Calculated properties

We ran r2SCAN+U on NaSrFeF6 [P212121] and found that its F_vib(50 K) is 46 meV per atom, its F_vib(100 K) is 44 meV per atom, its F_vib(200 K) is 30 meV per atom, its F_vib(298 K) is 6 meV per atom, its F_vib(600 K) is -104 meV per atom and its F_vib(1000 K) is -309 meV per atom.
We ran r2SCAN+rVV10 on BaSnF4 [P4/nmm] and found that its F_vib(50 K) is 36 meV per atom, its F_vib(100 K) is 32 meV per atom, its F_vib(200 K) is 13 meV per atom, its F_vib(298 K) is -16 meV per atom, its F_vib(600 K) is -145 meV per atom and its F_vib(1000 K) is -376 meV per atom.
We ran r2SCAN meta-GGA on NaCuO [I4/mmm] and found that its F_vib(50 K) is 50 meV per atom, its F_vib(100 K) is 47 meV per atom, its F_vib(200 K) is 33 meV per atom, its F_vib(298 K) is 11 meV per atom, its F_vib(600 K) is -98 meV per atom and its F_vib(1000 K) is -300 meV per atom.
We ran r2SCAN+U on CaTi2O4-type MgCr2O4 and found that its F_vib(50 K) is 75 meV per atom, its F_vib(100 K) is 75 meV per atom, its F_vib(200 K) is 69 meV per atom, its F_vib(298 K) is 58 meV per atom, its F_vib(600 K) is -13 meV per atom and its F_vib(1000 K) is -160 meV per atom.
We ran r2SCAN+rVV10 on Ba3NbP3O [Pnma] and found that its F_vib(50 K) is 35 meV per atom, its F_vib(100 K) is 31 meV per atom, its F_vib(200 K) is 10 meV per atom, its F_vib(298 K) is -20 meV per atom, its F_vib(600 K) is -156 meV per atom and its F_vib(1000 K) is -394 meV per atom.
When high-pressure (VO)2P2O7 is calculated with r2SCAN+U, the F_vib(50 K) is 94 meV per atom, the F_vib(100 K) is 94 meV per atom, the F_vib(200 K) is 87 meV per atom, the F_vib(298 K) is 75 meV per atom, the F_vib(600 K) is 8 meV per atom and the F_vib(1000 K) is -133 meV per atom.
When CdGa2Cl8 [C2/m] is calculated with r2SCAN+rVV10, the F_vib(50 K) is 31 meV per atom, the F_vib(100 K) is 25 meV per atom, the F_vib(200 K) is 1 meV per atom, the F_vib(298 K) is -33 meV per atom, the F_vib(600 K) is -179 meV per atom and the F_vib(1000 K) is -432 meV per atom.
We ran r2SCAN meta-GGA on NaZr2(AsO4)3 [R-3c] and found that its F_vib(50 K) is 72 meV per atom, its F_vib(100 K) is 70 meV per atom, its F_vib(200 K) is 60 meV per atom, its F_vib(298 K) is 42 meV per atom, its F_vib(600 K) is -48 meV per atom and its F_vib(1000 K) is -222 meV per atom.
When MgRu2O6 [P-31m] is calculated with r2SCAN meta-GGA, the F_vib(50 K) is 70 meV per atom, the F_vib(100 K) is 69 meV per atom, the F_vib(200 K) is 61 meV per atom, the F_vib(298 K) is 47 meV per atom, the F_vib(600 K) is -33 meV per atom and the F_vib(1000 K) is -194 meV per atom.
When FeIr3 [Pm-3m] is calculated with r2SCAN meta-GGA, the F_vib(50 K) is 27 meV per atom, the F_vib(100 K) is 23 meV per atom, the F_vib(200 K) is 3 meV per atom, the F_vib(298 K) is -29 meV per atom, the F_vib(600 K) is -169 meV per atom and the F_vib(1000 K) is -415 meV per atom.
When BiWO4F [C2/m] is calculated with r2SCAN meta-GGA, the F_vib(50 K) is 58 meV per atom, the F_vib(100 K) is 54 meV per atom, the F_vib(200 K) is 38 meV per atom, the F_vib(298 K) is 12 meV per atom, the F_vib(600 K) is -102 meV per atom and the F_vib(1000 K) is -309 meV per atom.
We ran r2SCAN+rVV10 on C13H14Cl2CoN2 [Imm2] and found that its F_vib(50 K) is 213 meV per atom, its F_vib(100 K) is 211 meV per atom, its F_vib(200 K) is 206 meV per atom, its F_vib(298 K) is 197 meV per atom, its F_vib(600 K) is 150 meV per atom and its F_vib(1000 K) is 52 meV per atom.